First-principles data

r2SCAN+rVV10 predicts that one Ne atom on free-standing monolayer h-BN with a triangular nine-atom hole (six B and three N) whose 9 rim atoms each carry one H (saddle-point configuration for penetration) has a rim widening, average in-plane displacement of the nearest H atoms away from the permeant of 0.02 Å.

r2SCAN+rVV10 predicts that a lone H2O molecule on free-standing monolayer h-BN with a 13-atom three-ring hole centred on one B, each of its 9 rim atoms carrying one H (saddle-point configuration for penetration) has a pore expansion (mean in-plane displacement of the nearest atoms away from the guest) of 0.00 Å, a maximum displacement of the membrane atoms of 0.26 Å, a strain energy of the sheet of 0.02 eV and a total spin magnetic moment of 0.00 μB.

r2SCAN+rVV10 gives a single H2O molecule on ideal (defect-free) free-standing 2D InSe monolayer (saddle-point configuration for penetration) (remark: bonds of the sheet break open) a rim widening, average in-plane displacement of the nearest In atoms away from the permeant of 0.44 Å and a rim widening, average in-plane displacement of the nearest Se atoms away from the permeant of 1.16 Å.